Calculated properties

Calculations on Ir2ZrSiGe [I4mm, No. 107] with SOGGA11 yield an electronic DOS in a window of about ±0.4 eV centered on the Fermi energy of 0.374 states/eV per atom. Calculations on ordered Hf2IrAs0.75P0.25 [Cm, No. 8] with r2SCAN yield an electronic DOS in a window of about ±0.4 eV centered on the Fermi energy of 0.507 states/eV per atom. With HLE17, we obtain for Sn2VTiS8 [P-3m1, No. 164] ((0001) in-plane biaxial strain of -3.6%) an electronic DOS in a window of about ±0.4 eV centered on the Fermi energy of 0.245 states/eV per atom, a spin polarisation in the vicinity of the Fermi level of 62.59 % and a maximum local spin moment of 1.791 μB. Calculations on In5Te6 [C2/m, No. 12] with WC yield an electronic DOS in a window of about ±0.4 eV centered on the Fermi energy of 0.303 states/eV per atom. With r2SCAN, we obtain for La9Co2NiBi3 [P-3m1] (+1.2% uniaxial strain along [1-100]) (remark: doubtful: the cells may differ in a second way, such as a distortion that only some of them made, so their differences needn't come from the stated change) an electronic DOS in a window of about ±0.4 eV centered on the Fermi energy of 0.891 states/eV per atom. Calculations on ordered Hf0.25Ti0.75Se2 [C2/m, No. 12] (biaxially strained by +1.5% in the (001) plane, cell otherwise fixed) with PBEsol (remark: doubtful: the average over energy may be far from the value at the Fermi level itself, and can even change the other way) yield an electronic DOS in a window of about ±0.4 eV centered on the Fermi energy of 0.294 states/eV per atom. With r2SCAN, we obtain for CuSc4MnSe8 [R3m] an electronic DOS in a window of about ±0.4 eV centered on the Fermi energy of 0.183 states/eV per atom, a spin polarisation in the vicinity of the Fermi level of 80.99 % and a maximum local spin moment of 4.175 μB. Calculations on Nb2WMoSe8 [Pmm2] (+0.75% uniaxial strain along [100]) with rev-vdW-DF2 yield an electronic DOS in a window of about ±0.4 eV centered on the Fermi energy of 0.432 states/eV per atom, an energy difference ΔE with respect to the unstrained lattice of 0.427 meV/atom and a uniaxial stress σ (positive in tension) of 1.017 GPa. Calculations on WTa3SeTe7 [R3m, No. 160] with rev-vdW-DF2 yield an electronic DOS in a window of about ±0.4 eV centered on the Fermi energy of 0.598 states/eV per atom. With r2SCAN+SOC, we obtain for ordered Ag2In0.5Ga0.5 [Cmcm, No. 63] an electronic DOS in a window of about ±0.4 eV centered on the Fermi energy of 0.228 states/eV per atom. With BEEF-vdW, we obtain for C14H12N2Se4 [P-1, No. 2] an electronic DOS in a window of about ±0.4 eV centered on the Fermi energy of 0.108 states/eV per atom. Calculations on PdCu6Al7 [P2/m] with r2SCAN+rVV10 yield an electronic DOS in a window of about ±0.4 eV centered on the Fermi energy of 0.203 states/eV per atom. Calculations on ordered In1.25Ga0.25Al0.5NAs [Pm, No. 6] with PBEsol yield an electronic DOS in a window of about ±0.4 eV centered on the Fermi energy of 0.109 states/eV per atom. With mBEEF, we obtain for AgPt6Hf [Cmmm, No. 65] (P4/mmm ordering) an electronic DOS in a window of about ±0.4 eV centered on the Fermi energy of 0.766 states/eV per atom. With LAK, we obtain for Ni2Pd4Cu3Sn3 [P3m1] an electronic DOS in a window of about ±0.4 eV centered on the Fermi energy of 0.451 states/eV per atom. Calculations on Nb4SO7 [R3, No. 146] with r2SCAN yield an electronic DOS in a window of about ±0.4 eV centered on the Fermi energy of 0.606 states/eV per atom. With LDA, we obtain for In4MnMgSe8 [R3m, No. 160] (remark: not the ground state) an electronic DOS in a window of about ±0.4 eV centered on the Fermi energy of 0.210 states/eV per atom, a spin polarisation in the vicinity of the Fermi level of 21.74 % and a maximum local spin moment of 4.015 μB. With r2SCAN, we obtain for Co13Rh3 [Cmm2, No. 35] an electronic DOS in a window of about ±0.4 eV centered on the Fermi energy of 0.849 states/eV per atom, a spin polarisation in the vicinity of the Fermi level of -57.52 % and a maximum local spin moment of 1.949 μB. With PBEsol, we obtain for Co8MoNb2Ta [P3m1, No. 156] an electronic DOS in a window of about ±0.4 eV centered on the Fermi energy of 1.490 states/eV per atom, a spin polarisation in the vicinity of the Fermi level of -4.59 % and a maximum local spin moment of 0.445 μB. Calculations on Al3RuHf2 [P6_3/mmc, No. 194] with optPBE-vdW yield an electronic DOS in a window of about ±0.4 eV centered on the Fermi energy of 0.768 states/eV per atom. With r2SCAN, we obtain for Gd6TaO12 [R-3] an electronic DOS in a window of about ±0.4 eV centered on the Fermi energy of 0.226 states/eV per atom, a spin polarisation in the vicinity of the Fermi level of 95.31 % and a maximum local spin moment of 6.725 μB. With r2SCAN, we obtain for MnFe4Pt2Ni [P2/m] (Pmmm order) an electronic DOS in a window of about ±0.4 eV centered on the Fermi energy of 0.618 states/eV per atom, a spin polarisation in the vicinity of the Fermi level of -54.32 % and a maximum local spin moment of 3.853 μB. With r2SCAN, we obtain for ordered Sr0.5Ca1.5RuGa [Cm, No. 8] an electronic DOS in a window of about ±0.4 eV centered on the Fermi energy of 0.636 states/eV per atom. Calculations on Y4GeBiSe2 [Imma, No. 74] (under 0.5 GPa) with WC yield an electronic DOS in a window of about ±0.4 eV centered on the Fermi energy of 0.286 states/eV per atom. With MVS, we obtain for PtHf3S4Te4 [P2/m, No. 10] ((100) in-plane biaxial strain of +2%) an electronic DOS in a window of about ±0.4 eV centered on the Fermi energy of 0.218 states/eV per atom. Calculations on Mo2As2P [Imm2, No. 44] (Imm2 chemical order, 10% hetero-pairs) with HISS yield an electronic DOS in a window of about ±0.4 eV centered on the Fermi energy of 0.197 states/eV per atom. With r2SCAN, we obtain for La2RuGa10 [I4/mmm] an electronic DOS in a window of about ±0.4 eV centered on the Fermi energy of 0.350 states/eV per atom. Calculations on ScPdGa [Pnma] with PBEsol yield an electronic DOS in a window of about ±0.4 eV centered on the Fermi energy of 0.542 states/eV per atom, an arithmetic mean of the Voigt and Reuss shear moduli of 37.39 GPa, an isotropic Young's modulus in the Voigt–Reuss–Hill (VRH) scheme of 101.4 GPa, a polycrystalline Poisson's ratio ν (Hill average) of 0.357, a longitudinal wave speed cL in a polycrystal of 4.809 km s⁻¹ and a polycrystalline transverse sound velocity of 2.270 km s⁻¹. Calculations on Mo3Sb7 [Im-3m] (+2% uniaxial strain along [001]) with PBEsol yield an electronic DOS in a window of about ±0.4 eV centered on the Fermi energy of 0.827 states/eV per atom, an energy difference ΔE with respect to the unstrained lattice of 3.249 meV/atom and a uniaxial stress σ (positive in tension) of 2.426 GPa. Calculations on Cu2SiSe3 [Cm, No. 8] (Cm chemical order, 50% hetero-pairs) with r2SCAN yield an electronic DOS in a window of about ±0.4 eV centered on the Fermi energy of 0.251 states/eV per atom and an energy per atom referenced to the Imm2 atomic arrangement of 95.14 meV/atom. Calculations on MnTa2S2Se4 [P3m1, No. 156] (FM state) with rev-vdW-DF2 yield an electronic DOS in a window of about ±0.4 eV centered on the Fermi energy of 0.657 states/eV per atom, a spin polarisation in the vicinity of the Fermi level of -8.61 % and a maximum local spin moment of 2.576 μB. With r2SCAN, we obtain for Zr7C3N4 [R-3m, No. 166] (-0.5% [11-20] uniaxial strain) an electronic DOS in a window of about ±0.4 eV centered on the Fermi energy of 0.258 states/eV per atom, an energy difference ΔE with respect to the unstrained lattice of 0.457 meV/atom and a uniaxial stress σ (positive in tension) of -2.144 GPa.